Computed values

| Formula | Case | Method | Remark | Segregation energy ΔE<sub>seg</sub> from a bulk Mo substitutional site (negative if bound) [eV] |
|---|---|---|---|---|
| magnesium at the Σ17 (530)[001] symmetric tilt boundary of bcc Mo | on a Mo site at a distance of 1.9 Å from the grain boundary plane, 1 solute atom per 0.87 nm² of boundary | DFT (r2SCAN) | this method missed its lab check | -0.36 |